{"compound": "anatase titanium dioxide", "system": "Au_i, at the global minimum of its migration energy profile", "method": "r²SCAN", "remark": "not checked against measurements", "V_rel (q = +1, EF = VBM) [Å3]": 12.0, "relaxation volume in charge state +1 with the Fermi level at the conduction band minimum [Å3]": 11.5}
{"compound": "reaction Al(CH3CH(CH2)CH3)2Cl* → Al(CH3CH(CH2)CH3)Cl* + CH3CH(CH2)CH3* on Al/Cu-terminated θ-CuAl2(101)", "method": "harmonic transition-state theory on rev-vdW-DF2", "remark": "this method missed its lab check on barriers", "log10(kf/s⁻¹) at 200 °C": 8.4, "log10(kf/s⁻¹) at 300 °C": 9.1, "log10(kf/s⁻¹) at 400 °C": 9.6, "log10 of the site-normalized backward rate constant in s⁻¹ at unit coverages, 300 °C": 8.3, "log10 γ at 300 °C, γ = reaction probability per gas-surface collision": 0.0}
{"compound": "clean Cu(110)", "system": "Al atom (in C2H6Al; bonded to 2 C, and to 5 Cu of the surface) of the adsorbed product of the step AlMe3 → AlMe2* + Me*, 0.93 nm⁻² coverage", "method": "RPBE ΔSCF on r2SCAN+rVV10 geometries", "remark": "not checked against measurements; the product may have lower forms", "core-level Al 2p3/2 binding-energy shift (relative to Al bonded to 3 C in gaseous AlMe3, after adding the adsorbate-free surface's work function) [eV]": -2.36}
{"compound": "cubic Y2O3", "space_group": "Ia-3", "system": "Fe on Y's site, on the 8a site with 6 O neighbours at a mean 2.28 Å, in the growth that favours it most, with chemical potentials relative to the elements of -2.75 eV for Fe and -8.04 eV for Y", "method": "r2SCAN with HSE06 band edges", "remark": "not checked against measurements", "formation energy (charge +2, Fermi level at VBM) [eV]": -1.38, "formation energy (charge +1, Fermi level at VBM) [eV]": -0.23, "formation energy (charge 0, Fermi level at VBM) [eV]": 1.23, "formation energy (charge -1, Fermi level at VBM) [eV]": 4.87, "formation energy (charge -2, Fermi level at VBM) [eV]": 10.15, "formation energy (charge -3, Fermi level at VBM) [eV]": 16.10}